* amorphous InGaZnO$_{4}$, O atom (bonded to 1 In, 1 Ga and 2 Zn; 2.81 Å from the defect) at an O vacancy holding one H (charge -1; as H on metal; the missing O was bonded to 1 In and 3 Zn; nearest metals In at 1.4 Å, Zn at 2.2 Å, Zn at 2.4 Å, Zn at 3.0 Å and In at 3.2 Å): r²SCAN (remark: such values missed their lab check; a learned potential made the glass; metals trap two of the electrons, and in HSE06 such forms are almost never as stable as charge +1; includes a lasting rearrangement of the glass) ¹⁷O quadrupolar coupling constant C_Q -3.19 MHz, electric field gradient asymmetry parameter 0.42